Computed values

With HSEsol, we obtain for the (110) surface plane of Ag2Cu3Al8 in Cmmm, #65 (20.5 Å thick layer) (remark: doubtful: it includes the strain energy of another functional's geometry) a surface energy γ of 1.19 J m⁻².
With DFT (r2SCAN), we obtain for ordered ScSbSe0.25S0.75 in I4mm, #107 a density of 5.257 g/cm^3, an average nearest-neighbour interatomic distance of 2.674 Å, a lattice constant a of 5.670 Å, a unit-cell edge length c of 16.55 Å, an average bond length from S to its 5 closest atoms of 2.828 Å and an average bond length from Se to its 5 closest atoms of 2.847 Å.
Calculations on the (110) surface plane of ScPtPdIn in F-43m, #216 (9.2 Å thick layer) with r²SCAN+SOC (remark: doubtful: it includes the strain energy of another functional's geometry) yield a surface energy γ of 1.22 J m⁻².
Calculations on the (311) surface plane of Y3Al in Pm-3m, #221 (8.5 Å thick layer) with optPBE-vdW yield a workfunction of 3.35 eV.
Calculations on the (11-20) surface plane of Hf3NbAl2C2 in P3m1, #156 (4.8 Å thick layer) with hybrid DFT (HSE06) yield a theoretical band gap of 0.00 eV.
With vdW-DF3-opt1, we obtain for the (100) surface plane of MgSeO4 in I-4, #82 (5.4 Å thick layer) an E_vac − E_VBM of 8.41 eV.
With HISS, we obtain for Sn on the Ti site (site 2 of 2) in Ti4MnSe8 in R-3m, #166 (1-in-16 replacement) (remark: doubtful) a net magnetic moment of the simulation cell (spin only) of 28 μB.
With hybrid DFT (HSE06), we obtain for a neutral As vacancy (4-fold site) in LaCuCdAs2 in P3m1 (45-atom cell) a theoretical largest spacing between adjacent energy levels near the Fermi level of 0.784 eV and a theoretical HOMO-LUMO gap of 0.000 eV.
With MACE-MPA-0 (machine-learned potential), we obtain for BiSb3TeS5 in Pm, #6 a volume per atom of 29.3 Å^3/atom.
Calculations on the (010) surface of ScAgSnS3 in Cmcm (20.5 Å film) with DFT (PBEsol) yield an average nearest-neighbour interatomic distance of 2.483 Å, a film thickness (nucleus to nucleus) of 18.36 Å and a smallest interatomic separation of 2.358 Å.
With DFT (PBEsol), we obtain for a neutral O interstitial in fluorite PuO2 (simulation box of 24 atoms) a net magnetic moment of the simulation cell (spin only) of 30 μB and a maximum atom-resolved spin moment of 3.651 μB.
Calculations on As on the Te site (site 3 of 4) in Mo3VS4Te4 in Pm, #6 (1-in-8 replacement) with WC yield a DOS within ~0.4 eV of E_F of 0.555 states/eV per atom.
With PBEsol+D3(BJ), we obtain for ordered Cd0.2Hg0.4Zn0.4S in R3m, #160 a CBM effective mass of 0.07 m0.
With DFT (PBEsol), we obtain for Al on the Mg site (12-fold site) in SrMg6Zn4 in P-6m2, #187 (1-in-18 replacement) a substitution energy of -0.02 eV.
With DFT (r2SCAN), we obtain for Nb8MnReMo2 in C2/m, #12 a theoretical band gap of 0.00 eV.
Calculations on the (100) surface plane of YOs2Si2 in I4/mmm, #139 (8.2 Å thick layer) with hybrid DFT (HSE06) yield a DOS within ~0.2 eV of E_F of 0.534 states/eV per atom.